Compound  Space group  Case  Theory  Remark  Result
Ni7SiAl8  Fd-3m  widely separated impurity pair  PBEsol  -  density of states N(E) averaged over approximately E_F ± 0.4 eV 0.341 states/eV per atom; pair association energy (negative favors association) 0.375 eV
Ag6Cu5Al  Amm2  neutral vacant Cu site (next to 4 Ag, 2 Al and 6 Cu), 36 atoms per supercell  HSE06  -  density of states N(E) averaged over approximately E_F ± 0.4 eV 0.256 states/eV per atom
ZrNb5Ir2  P-4m2  -  PBEsol  -  density of states N(E) averaged over approximately E_F ± 0.4 eV 0.721 states/eV per atom
Ta2Cr2MoFe  C2/m  -  AM05  -  density of states N(E) averaged over approximately E_F ± 0.4 eV 1.182 states/eV per atom; spin polarization around the Fermi energy 8.42 %; maximum local spin moment 1.250 μB
MgYAg6  C2/m  -  PBEsol  -  density of states N(E) averaged over approximately E_F ± 0.4 eV 0.387 states/eV per atom
TiAl7  Fm-3m  neutral vacant Al site (next to 10 Al and 2 Ti), 32 atoms per supercell  r2SCAN+rVV10  -  density of states N(E) averaged over approximately E_F ± 0.4 eV 0.543 states/eV per atom
CaPt2B2C  I4/mmm  -  vdW-DF3-opt2  -  density of states N(E) averaged over approximately E_F ± 0.4 eV 0.172 states/eV per atom
BaPtIn5  P4/mmm  neutral vacant In site (3-fold site), 28 atoms per supercell  r2SCAN+SOC  -  density of states N(E) averaged over approximately E_F ± 0.4 eV 0.402 states/eV per atom
FeIr2  P21/m  neutral vacant Ir site (next to 6 Fe and 6 Ir), 24 atoms per supercell  r²SCAN  -  density of states N(E) averaged over approximately E_F ± 0.4 eV 0.854 states/eV per atom; spin polarization around the Fermi energy -3.64 %; cell spin magnetic moment 0.663 μB; maximum local spin moment 3.099 μB
Ta2W3Mo2  C2/m  neutral W vacancy (next to 2 Mo, 4 Ta and 2 W), 28-atom cell  HSE06  -  density of states N(E) averaged over approximately E_F ± 0.4 eV 0.473 states/eV per atom
Pt9Zn2Sn  P4/mmm  Pd substituting for Pt (site 2 of 4), 1/18 substitution  r²SCAN  -  density of states N(E) averaged over approximately E_F ± 0.4 eV 0.688 states/eV per atom
BiGaSnTe  R3m  -  HSE06+D3(BJ)  -  density of states N(E) averaged over approximately E_F ± 0.4 eV 0.065 states/eV per atom
Ba2SrAlO  P4/mmm  -  AM05  -  density of states N(E) averaged over approximately E_F ± 0.4 eV 0.682 states/eV per atom
HfZr3Nb2V2N8  P1  -  r2SCAN+rVV10  -  density of states N(E) averaged over approximately E_F ± 0.4 eV 0.260 states/eV per atom
WC-type NbN  P-6m2  Cd substituting for Nb, 1/18 substitution  PBEsol  -  density of states N(E) averaged over approximately E_F ± 0.4 eV 0.226 states/eV per atom
FeCo2Al8  Immm  -  r²SCAN  not the ground state  density of states N(E) averaged over approximately E_F ± 0.4 eV 0.243 states/eV per atom; spin polarization around the Fermi energy 15.65 %; maximum local spin moment 1.444 μB